Computed values

Task: estimate the r2SCAN on HSE06 geometries result for a C_Al-La_Al pair in alpha-aluminium oxide in R-3c (charge -2, spin 1/2, about C1 symmetry, nucleus: Al with 3 O at 1.80 to 1.88 Å and 1 C at 2.11 Å, 2.11 Å from the atom with the most spin).
Answer: quadrupole coupling constant CQ(²⁷Al) 5.53 MHz and net unpaired spin inside the atomic Voronoi polyhedron 0.014 electrons

Task: estimate the RPBE result for a 3-atom Mn cluster on Mo(110) (lowest form found, unreacted with the surface) (remark: the same calculation in r2SCAN+rVV10 missed its lab check; its magnetic state differs between methods).
Answer: island binding energy per atom with respect to well-separated adatoms (> 0 if bound) 0.18 eV, energy required to detach a single atom from the cluster onto the bare surface as an isolated adatom 0.33 eV and average binding energy per atom of the supported cluster, free-atom reference (positive = bound) 3.03 eV

Q: What does r2SCAN on r2SCAN+rVV10 geometries give for intact adsorbed SiMe3(NMe2) on bare Si₀.₅Ge₀.₅(100) in the p(2×2) buckled-dimer reconstruction (coverage = 0.82/nm2) (remark: one random arrangement of the alloy)?
A: The adsorbate-induced vacuum level shift relative to the adsorbate-free surface is -1.32 eV.

Q: What does optB88-vdW//rev-vdW-DF2 give for CoCl* on Al/Co-terminated CoAl(110) precovered with 14.3 Al*/nm² (in-plane cell area 0.91 nm²) (remark: the same calculation in rev-vdW-DF2 missed its lab check on clean surfaces; the surface itself rearranges; an adsorbed state may be short-lived; the program warned about an electronic state)?
A: The change in adsorption energy relative to the clean surface (positive = weaker binding) is -0.79 eV.

Q: What does r2SCAN give for an O atom (bonded to 1 In and 3 Zn at 1.96 to 2.13 Å) in amorphous oxide of In and Zn in the atomic ratio 1:2 (melt-quench model no. 6, without defects) (remark: such values missed their lab check; a learned potential made the glass)?
A: The nuclear quadrupole coupling constant C_Q of ¹⁷O is 3.52 MHz and the quadrupole asymmetry parameter η is 0.07.

Q: What does PBEsol on HSE06 geometries give for a Ge_Zr-Nb_Zr pair in monoclinic zirconium oxide (charge -2, spin 1/2, about C1 symmetry, nucleus: Nb with 7 O at 2.00 to 2.28 Å, part of the defect and with the most spin)?
A: The net unpaired spin inside the atomic Voronoi polyhedron is 0.637 electrons.

Q: What does HSE06 on r2SCAN+rVV10 geometries give for a CuInP₂S₆-type AgSbP₂S₆ monolayer (polar input structure, geometry optimized) (remark: not checked against measurements; it has no polar well)?
A: The electrostatic potential difference (top vacuum minus bottom vacuum) is 0.000 V.

Task: estimate the transition-state theory on r2SCAN+rVV10 result for the reaction As-Se + HF → As-F + H-Se of one molecule with one As-Se bond in amorphous As2Se3 (at one 2.49 Å bond picked for a low transition state, with the attacked As bonded to 3 Se, and the leaving Se to 2 As at an angle of 90° to the bond) (remark: not checked against measurements; a learned potential made the glass; may be several orders of magnitude too high; no tunnelling or back reaction).
Answer: log₁₀ k (k in s⁻¹, from the reactant complex, 25 °C) 0.4 and log10 of the reaction rate per bond in s⁻¹ at 25 °C, in equilibrium with the gas at 1 bar -1.1